DFT results

Interstitial carbon next to a nitrogen interstitial defect in 4H-SiC (4H polytype, -1 charge state, C site with 4 Si neighbors at 1.89 Å) was studied in r²SCAN (remark: such values missed their lab check), where its initial-state C 1s binding-energy shift from the perfect crystal (one atom 1.0 Å from the defect's centre) equals 0.27 eV, its initial-state C 1s binding-energy shift from the perfect crystal (one atom 1.1 Å from the defect's centre) equals -0.99 eV, its initial-state C 1s binding-energy shift from the perfect crystal (one atom 2.5 Å from the defect's centre) equals -0.73 eV, its initial-state C 1s binding-energy shift from the perfect crystal (one atom 2.6 Å from the defect's centre) equals -0.74 eV, its initial-state C 1s binding-energy shift from the perfect crystal (one atom 2.7 Å from the defect's centre) equals -0.45 eV and its initial-state C 1s binding-energy shift from the perfect crystal (one atom 3.2 Å from the defect's centre) equals -0.85 eV.